DFT results

At the r2SCAN+rVV10 level, PdNi4S8(001) (space group F-43m, #216) (9.4 Å film) shows a density of states within about 0.2 eV of the Fermi energy of 0.492 states/eV per atom. At the DFT (r2SCAN) level, Mg4In3(001) (space group Immm, #71) (11.1 Å film) (remark: doubtful) shows a density of states within about 0.2 eV of the Fermi energy of 0.459 states/eV per atom. At the DFT (PBEsol) level, ZrRhAg2 (space group I4/mmm) shows a density of states within about 0.2 eV of the Fermi energy of 0.267 states/eV per atom, an average Fermi velocity of 6.168 10⁵ m/s, a GH of 58.83 GPa, a polycrystalline Young's modulus (Hill) of 157.5 GPa, an elastic stiffness constant C11 of 227.4 GPa and an elastic stiffness constant C12 of 178.0 GPa. At the DFT (LDA) level, the (11-20) surface of Ti2AgCu3 (space group P3m1) (8.1 Å film) shows a density of states within about 0.2 eV of the Fermi energy of 0.912 states/eV per atom. According to DFT (r2SCAN), the (110) surface of MoMn2Ga (space group P4/mmm) (6.3 Å film) (remark: doubtful) has a density of states within about 0.2 eV of the Fermi energy of 0.640 states/eV per atom, a spin polarization P close to the Fermi level of 3.71 % and a maximum local spin moment of 3.809 Bohr magnetons. At the DFT (r2SCAN) level, Rh5In6(001) (space group Immm, #71) (13.6 Å film) shows a density of states within about 0.2 eV of the Fermi energy of 0.410 states/eV per atom. At the BEEF-vdW level, Gd2CCl (space group R-3m, #166) shows a density of states within about 0.2 eV of the Fermi energy of 0.505 states/eV per atom, an average Fermi velocity of 3.554 10⁵ m/s, a spin polarization P close to the Fermi level of -33.39 % and a maximum local spin moment of 6.817 Bohr magnetons. According to hybrid DFT (HSE06), the (101) surface of Ba3Sr4 (space group I4/mmm) (9.5 Å film) has a density of states within about 0.2 eV of the Fermi energy of 1.349 states/eV per atom.